compound & case & functional & remark & lowest segregation energy relative to the same kind of site in bulk NiAl (negative if bound) [eV] \\
\hline
N (interstitial) at a grain boundary in NiAl (CsCl prototype, symmetric tilt, Σ5 (310)[001]) & areal solute density 1.29 atoms/nm² & GGA-PBEsol & not checked against measurements & -1.24 \\